hybrid DFT (HSE06) gives the hexagonal intermetallic EuCdSn (10-10) surface (P6<sub>3</sub>mc) (film thickness 8.5 Å) a magnetic moment of 2.48 μB/atom.

DFT (r2SCAN) predicts that the (10-10) surface of NiAgCu4 (P-3m1) (4.5 Å film) has a magnetic moment of 0.09 μB/atom.

DFT (r2SCAN) predicts that hexagonal Ce<sub>2</sub>Li<sub>3</sub>C<sub>4</sub>O<sub>12</sub>F (P6<sub>3</sub>/mmc) has a magnetic moment of 0.09 μB/atom.

DFT (r2SCAN) gives a (10-11) surface slab of LaCu<sub>2</sub>P<sub>2</sub> (lanthanum copper phosphide) (thickness ≈ 12 Å, indices referred to the ordered cell, Gd substituted for the outermost La) a magnetic moment of 0.71 μB/atom.

rMS-RPBEl gives tetragonal intermetallic TaVPd<sub>2</sub> (P4mm) a magnetic moment of 0.13 μB/atom.

DFT (r2SCAN) predicts that monoclinic In<sub>4</sub>MnMgSe<sub>7</sub>S (Cm) has a magnetic moment of 0.36 μB/atom.

DFT (PBEsol) predicts that the rhombohedral intermetallic Co<sub>3</sub>Ag<sub>3</sub>Cu (11-20) surface (R3m) (film thickness 6.7 Å) has a magnetic moment of 0.74 μB/atom.

AM05 predicts that a (110) film of Co2Pt (about 7 Å thick ({100} on the underlying cubic axes), with Ni for the outermost Co) has a magnetic moment of 0.92 μB/atom.

PBEsol+SOC gives Fe (P6/mmm) a magnetic moment of 0.00 μB/atom. As measured, Fe (bcc, Im-3m) has a saturation moment per atom of 2.2 μB.

DFT (PBEsol) predicts that La2CrAl3 (P63/mmc) has a magnetic moment of 0.40 μB/atom.

DFT (r2SCAN) gives a (001) surface slab of Tm (thulium) (approximately 8 Å thick, with La on the outermost Tm sites) (remark: doubtful: the cell isn't fully relaxed) a magnetic moment of 1.23 μB/atom.

DFT-LDA predicts that hexagonal Nb<sub>2</sub>Mn<sub>3</sub>Si (niobium manganese silicide) (P6<sub>3</sub>/mmc) has a magnetic moment of 0.43 μB/atom.

HSE03 predicts that a 2D sheet of rhombohedral Cu<sub>2</sub>MoBr<sub>6</sub> (copper molybdenum bromide) (R-3) (2-layer-thick film) has a magnetic moment of 0.22 μB/atom.

DFT (r2SCAN) predicts that monoclinic intermetallic FePtNi (C2) has a magnetic moment of 1.38 μB/atom.

HSE03 gives monoclinic Ni<sub>2</sub>Ge<sub>3</sub>O<sub>8</sub> (C2/m) a magnetic moment of 0.31 μB/atom.

MS1 gives the hexagonal intermetallic MnIr<sub>3</sub> (11-20) surface (P-6m2) (film thickness 8.0 Å) a magnetic moment of 0.75 μB/atom.

DFT (r2SCAN) predicts that the (110) surface of cubic Mn<sub>2</sub>IrSi (manganese iridium silicide) (F-43m) (film thickness 4.1 Å) has a magnetic moment of 2.08 μB/atom.

BEEF-vdW predicts that the cubic intermetallic Ti<sub>3</sub>Ru (110) surface (Fm-3m) (film thickness 6.6 Å) has a magnetic moment of 0.21 μB/atom.

PBEsol+SOC predicts that tetragonal Sr<sub>2</sub>MnReSi<sub>2</sub> (strontium manganese rhenium silicide) (P-4m2) has a magnetic moment of 0.44 μB/atom.

MVS predicts that monoclinic intermetallic Mn<sub>2</sub>CoPd<sub>8</sub> (C2/m) has a magnetic moment of 1.14 μB/atom.

DFT (PBEsol) gives rhombohedral BaGdO<sub>3</sub> (barium gadolinium oxide) (R-3c) a magnetic moment of 1.20 μB/atom.

DFT (r2SCAN) predicts that the (11-20) surface of trigonal BaIrPtO<sub>6</sub> (barium iridium platinum oxide) (P312) (film thickness 10.6 Å) has a magnetic moment of 0.11 μB/atom.

AM05 predicts that monoclinic VTiNb<sub>2</sub>S<sub>5</sub>O<sub>3</sub> (Cm) has a magnetic moment of 0.17 μB/atom.

DFT (PBEsol) predicts that monoclinic Mn<sub>2</sub>Zn<sub>2</sub>Sn<sub>2</sub>AgCuSe<sub>8</sub> (C2) has a magnetic moment of 0.53 μB/atom.

vdW-DF2 gives a 2D sheet of triclinic CoSb<sub>2</sub>O<sub>3</sub>Br<sub>2</sub> (P-1) (2-layer-thick film) (remark: not the ground state) a magnetic moment of 0.38 μB/atom.

hybrid DFT (HSE06) predicts that the (111) surface of cubic Co (cobalt metal) (Fm-3m) (film thickness 10.0 Å) has a magnetic moment of 1.91 μB/atom.

HSEsol predicts that the tetragonal MoCs<sub>2</sub>OF<sub>5</sub> (100) surface (I4mm) (film thickness 6.4 Å) has a magnetic moment of 0.11 μB/atom.

hybrid DFT (HSE06) gives the tetragonal intermetallic Mn<sub>3</sub>Ni<sub>2</sub> (001) surface (P4/mmm) (film thickness 7.6 Å) a magnetic moment of 2.79 μB/atom.

TM gives Mn2CuCoSe4 (P-42m) (remark: doubtful) a magnetic moment of 0.75 μB/atom.

DFT (PBEsol) predicts that the trigonal intermetallic CoCu<sub>2</sub>Al<sub>3</sub> (11-20) surface (P3m1) (film thickness 4.1 Å) (remark: doubtful) has a magnetic moment of 0.22 μB/atom.

r2SCAN+rVV10 gives the (11-20) surface of trigonal MgSnCoF<sub>6</sub> (magnesium tin cobalt fluoride) (P312) (film thickness 10.6 Å) a magnetic moment of 0.33 μB/atom.

r2SCAN-L gives cubic intermetallic ZrNbMn<sub>2</sub> (Fm-3m) a magnetic moment of 0.12 μB/atom.